MgHgBr4 [R-3m, rhombohedral]
functional: r2SCAN+rVV10
quadrupole coupling size (Hg): 16.6 MHz
highest NQR line (Hg): 8.28 MHz

ZrAuAl [Pnma, orthorhombic]
functional: DFT-r2SCAN
quadrupole coupling size (Au): 167 MHz
highest NQR line (Au): 84.4 MHz